Calculated properties

| Crystal | Space group | Case | Method | Remark | Surface energy [J m-2] |
|---|---|---|---|---|---|
| Li2Ag6Al | P4_2/mnm | (110)-oriented surface | DFT (r2SCAN) | - | 0.97 |
| Rb2NaYCl6 | Fm-3m | (100) surface | DFT (r2SCAN) | perhaps lowered by a distortion | 0.22 |
| UVC2 | Pnma | (011) surface | DFT (r2SCAN) | - | 2.66 |
| Mg7NiIn8F40 | P-1 | (01-1)-oriented surface | DFT (r2SCAN) | - | 0.50 |
| MgInAlTe4 | I-4 | (100)-oriented surface | DFT (r2SCAN) | - | 0.44 |
| CaY2S2F4 | I4/mmm | (100) surface | DFT (r2SCAN) | - | 0.85 |
| Ag16ScGa7B8S32 | I-4 | (101)-oriented surface | DFT (r2SCAN) | - | 0.35 |
| Hg2InBr | Cmcm | (150) surface | r2SCAN+rVV10 | - | 0.36 |